First-principles data

Q: What does RPBE give for bulk diffusion of carbon in bcc niobium (remark: the same calculation in r2SCAN missed its lab check)?
A: The energy of the substitutional C above the most stable state of C there is 2.65 eV and the energy of the interstitial C above the most stable state of C there is 0.00 eV.

Q: What does GGA-PBEsol give for carbon diffusing along a symmetric Σ3 (111)[1-10] tilt boundary in FCC rhodium (remark: the same calculation in r2SCAN missed its lab check)?
A: The energy of the substitutional C above the most stable state of C there is 1.45 eV and the energy of the interstitial C above the most stable state of C there is 0.00 eV.